DFT results

1. P42/mnm SnO₂ containing 5.7×10²⁰ F atoms/cm³ in place of 1.04% of the O atoms, periodic dopants in the neutral charge state, lattice vectors of the r2SCAN-relaxed undoped host, spin-orbit effects omitted: LAK on r²SCAN geometries (remark: not checked against measurements) Fermi level above the conduction band edge (undoped host with as many electrons in jellium) 0.862 eV
2. SiGe (F-43m) at a substitutional Sb doping level of 8.7×10²⁰ cm⁻³ (Si-site dopant fraction x = 3.7%), long-range-ordered alloy, regularly spaced neutral dopants, constrained to the pristine r2SCAN cell, no SO coupling: LAK on r²SCAN geometries (remark: not checked against measurements) Fermi level above the conduction band edge (undoped host with as many electrons in jellium) 0.252 eV
3. SnO₂ (P42/mnm) with a substitutional hydrogen concentration of 1.1×10²¹ cm⁻³ (2.08% of the oxygen positions), periodic dopants in the neutral charge state, lattice vectors of the r2SCAN-relaxed undoped host, spin-orbit effects omitted: HSE06 on r²SCAN geometries (remark: not checked against measurements) Fermi level above the conduction band edge (undoped host with as many electrons in rigid bands) 1.317 eV, density of states at the Fermi level (undoped host with as many electrons in rigid bands) 1.7e+21 per eV per cm³
4. SiGe (F-43m) at a substitutional Bi doping level of 8.7×10²⁰ cm⁻³ (Ge-site dopant fraction x = 3.7%), long-range-ordered alloy, regularly spaced neutral dopants, constrained to the pristine r2SCAN cell, no SO coupling: HSE06 on r²SCAN geometries (remark: not checked against measurements) Fermi level above the conduction band edge (undoped host with as many electrons in jellium) 0.269 eV